Calculated properties

Formula  Space group  System  measured  Functional  Remark  Result
BaBC3N3  R-3c, no. 167  gap: HSE06, wavelength: 589, thickness: 500  -  an independent-particle absorption spectrum (r²SCAN, shifted to HSE06's gap)  -  Abbe number 7.6
NbO(PO4)  Imm2  -  -  an independent-particle absorption spectrum (r²SCAN, shifted to G0W0's gap)  -  Abbe number 38.2; polarization anisotropy of the absorption onset 0.27 eV; theoretical maximum solar cell efficiency for a film 500 nm thick 0.0 %; α(315 nm) 0.00 per μm; Δn(315 nm) 0.135; refractive index at a wavelength of 315 nm 2.04
WO2Cl2  Fmm2, no. 42  -  -  an independent-particle absorption spectrum (r²SCAN+D4, shifted to HSE06's gap)  on HSE06's gap  Abbe number 11.8
CdMgO2  Fd-3m, no. 227  gap: HSE06, wavelength: 589, thickness: 500  -  an independent-particle absorption spectrum (r²SCAN, shifted to HSE06's gap)  -  Abbe number 22.2
calcite-type AlBO3  R-3c, no. 167  -  -  r²SCAN with independent particles and HSE06's gap  -  Abbe number 92.9
TaCaCsO4  R-3, no. 148  gap: HSE06, wavelength: 589, thickness: 500  -  an independent-particle absorption spectrum (r²SCAN, shifted to HSE06's gap)  -  Abbe number 45.0
Ge2SiC3  Cmc21, no. 36  gap: HSE06, wavelength: 589, thickness: 500  -  an independent-particle absorption spectrum (r²SCAN, shifted to HSE06's gap)  -  Abbe number 26.5
Zr2ThGeO8  I-42m, no. 121  -  -  r²SCAN with independent particles and HSE06's gap  -  Abbe number 43.0
Li2BeO2  P-3m1  gap: HSE06, wavelength: 589, thickness: 500  -  an independent-particle absorption spectrum (r²SCAN+rVV10, shifted to HSE06's gap)  -  Abbe number 63.9
CrCl2  P42/mnm  gap: HSE06, wavelength: 589, thickness: 500  -  an independent-particle absorption spectrum (r²SCAN+rVV10, shifted to HSE06's gap)  -  Abbe number 14.3
SnRbF3  R3m, no. 160  -  -  an independent-particle absorption spectrum (r²SCAN+rVV10, shifted to HSE06's gap)  on HSE06's gap  Abbe number 22.1; α(240 nm) 21.18 per μm
GaS  C2/m  gap: HSE06, wavelength: 589, thickness: 500  -  an independent-particle absorption spectrum (r²SCAN+rVV10, shifted to HSE06's gap)  -  Abbe number 13.4
rhombohedral GaF3  -  gap: HSE06, wavelength: 589, thickness: 500  -  an independent-particle absorption spectrum (r²SCAN, shifted to HSE06's gap)  -  Abbe number 99.9
MgCl2  P-31m, no. 162  gap: HSE06, wavelength: 589, thickness: 500  -  an independent-particle absorption spectrum (r²SCAN, shifted to HSE06's gap)  -  Abbe number 49.7
MoVKO6  Cc, no. 9  gap: HSE06, wavelength: 589, thickness: 500  -  an independent-particle absorption spectrum (r²SCAN, shifted to HSE06's gap)  -  Abbe number 14.4
hexagonal La2O2S  P-3m1  -  refractive index = 2.21  an independent-particle absorption spectrum (r²SCAN, shifted to G0W0's gap)  on G0W0's gap  Abbe number 36.3; theoretical maximum solar cell efficiency for a film 500 nm thick 0.0 %; α(315 nm) 0.00 per μm; Δn(315 nm) 0.018; refractive index at a wavelength of 315 nm 2.25
AcAlO3  Pm-3m  -  -  r²SCAN with independent particles and HSE06's gap  -  Abbe number 60.8
HfThO4  C2/c, no. 15  -  -  r²SCAN with independent particles and HSE06's gap  -  Abbe number 49.8
rutile TiO2  P42/mnm, no. 136  gap: HSE06, wavelength: 589, thickness: 500  -  an independent-particle absorption spectrum (r²SCAN+rVV10, shifted to HSE06's gap)  -  Abbe number 16.1
KAlH2F2  P4/mmm  gap: HSE06, wavelength: 589, thickness: 500  -  an independent-particle absorption spectrum (r²SCAN+rVV10, shifted to HSE06's gap)  -  Abbe number 49.0
PbCl2-type ThO2  -  -  -  r²SCAN with independent particles and HSE06's gap  -  Abbe number 43.1
SbPO4  P21/m, no. 11  -  -  an independent-particle absorption spectrum (r²SCAN, shifted to G0W0's gap)  -  Abbe number 51.8; polarization anisotropy of the absorption onset 0.00 eV; theoretical maximum solar cell efficiency for a film 500 nm thick 0.0 %; α(315 nm) 0.00 per μm; Δn(315 nm) 0.121; refractive index at a wavelength of 315 nm 1.85
Cs2LiAlCl6  Fm-3m  gap: HSE06, wavelength: 589, thickness: 500  -  an independent-particle absorption spectrum (r²SCAN+rVV10, shifted to HSE06's gap)  -  Abbe number 50.0
LaScO3  R3c  -  -  r²SCAN with independent particles and HSE06's gap  -  Abbe number 39.7
VNa3OS3  Cmc21, no. 36  gap: HSE06, wavelength: 589, thickness: 500  -  an independent-particle absorption spectrum (r²SCAN+rVV10, shifted to HSE06's gap)  -  Abbe number 6.6